Simulation summary

crystal & space group & functional & computed bandgap energy [eV] \\
\hline
K3Ir2O6F3 & R-3c & r²SCAN & 1.09 \\
Ni3GeS5 & P-3m1 & r²SCAN+rVV10 & 0.24 \\
NaZnSiO3(OH) & P212121 & HSE & 5.38 \\
Pd$_3$CoSr$_4$As$_4$ & No. 194 & GGA-PBEsol & 0.00 \\
CoSrN & No. 63 & HSE & 0.65 \\
Na$_3$VO$_4$·3H$_2$O & No. 146 & HSE & 5.71 \\
ScAlSiO5 & P-1 & r²SCAN & 3.47 \\
Sc$_3$Si$_4$Bi$_3$ & No. 14 & r²SCAN+rVV10 & 0.00 \\